## a free-standing (-111) film of 6 cation layers cut from monoclinic (P21/c) ZrO2, bare, doped with 1 Ta for Zr and 1 N for O per 44 Å² cell, dopants in the outermost cation layer
LDA on r2SCAN+rVV10 geometries results
remark: the same calculation in r2SCAN+rVV10 missed its lab check
segregation energy from the film center, negative if favorable: -0.390 eV per Ta

## free-standing (100) slab of polar orthorhombic (Pca21) Hf<sub>0.5</sub>Zr<sub>0.5</sub>O<sub>2</sub> with 6 cation layers, polar axis c, Hf and Zr in alternate planes, 1×2 cell, bare, doped with 1 Ta for Hf and 1 N for O per 51 Å² cell, dopants in the second cation layer at the face with the lower vacuum level before doping
PBEsol on r2SCAN+rVV10 geometries results
remark: the same calculation in r2SCAN+rVV10 missed its lab check; the doped film is only metastable; the doped film is only metastable with the dopants in the middle
segregation energy from the film center, negative if favorable: -0.139 eV per Ta